| crystal | case | theory | remark | G_rel of the product complex (25 °C, reference: infinitely separated reactants) [kJ/mol] |
|---|---|---|---|---|
| F⁻-mediated splitting of Si(GeH3)(OH)2-GeH3 (SiGe model cluster) at its Si–Ge bond under aqueous conditions | 2 further explicit waters, etchant at 1 mol/L, associative path | r2SCAN-D4/SMD//B3LYP-D4 | this method missed its lab check | -79.6 |
| Ge-Ge bond cleavage in Ge(GeH3)(OH)2-GeH3 (a cluster model of germanium) by OH⁻ in aqueous solution | 4 further explicit waters, etchant at 1 mol/L, associative path | LC-ωPBE-D3(BJ)/SMD//B3LYP-D4 | this method missed its lab check | 5.0 |
| aqueous cleavage of the Ga-O bond of Ga(OH)2(H2O)-OZn(OH)(H2O)2 (a cluster model of an oxide of In, Ga, Zn or Sn, such as IGZO or ITO) by HF with H3O⁺ | 3 further explicit waters, etchant at 1 mol/L, its parts already together, a path on which the metal first binds the new group | ωB97M-V/C-PCM//B3LYP-D4 | this method missed its lab check; a structure keeps a stray imaginary mode; includes the metal's uptake of water; the metal may hold too few waters; forms with a further bridge, which can be much lower, were left out | -121.0 |
| Si-H cleavage by OH⁻(aq) in SiH(OH)2-H | 3 further explicit waters, etchant at 1 mol/L, associative path | ωB97M-V/SMD//B3LYP-D4 | this method missed its lab check | -101.4 |
| oxidation of the Ge–Ge bond in the Ge model cluster GeH2(OH)-GeH3 by aqueous H2SO5 | 3 further explicit waters, etchant at 1 mol/L, its parts already together, multistep oxidation | r2SCAN-D4/SMD//B3LYP-D4 | this method missed its lab check | -372.1 |
| attack of aqueous HF2⁻, accompanied by NH4⁺, that breaks the Ge–Ge bond of the Ge cluster model GeH(OH)2-GeH3 | 3 further explicit waters, etchant at 1 mol/L, its parts already together, associative path | PBE0-D3(BJ)/SMD//B3LYP-D4 | this method missed its lab check | 8.3 |
| HF2⁻ attack on an Y(OH)F(H2O)-OY(OH)2(H2O) cluster representing Y2O3 with Y–O bond rupture in aqueous medium | 3 further explicit waters, etchant at 1 mol/L, a path on which the metal first binds the new group | ωB97M-V/C-PCM//B3LYP-D4 | this method missed its lab check; includes the metal's uptake of water; the metal may hold too few waters; forms with a further bridge, which can be much lower, were left out | -192.0 |